Computed values

HSE06@PBE gives a two-dimensional crystal of Mo3S5Te (in-plane strain: +2%, biaxial) (remark: doubtful) an electron affinity χ of 3.49 eV.
HSEsol gives Pt3S4Se2 [P-3m1, #164] a calculated band gap of 0.42 eV.
GGA-PBEsol predicts that BaSrCuO3 [Imm2, #44] has a first-shell O bond distance (max.) of 2.016 Å.
GGA-PBEsol gives MgZnSn2O6 [R3] a c33 of 219.0 GPa, a c44 of 49.38 GPa, a Poisson's ratio (Voigt–Reuss–Hill average) of 0.321, a polycrystalline longitudinal sound velocity of 6.239 km/s, a polycrystalline transverse sound velocity of 3.207 km/s and an elastic Debye temperature θ_D of 475.3 K.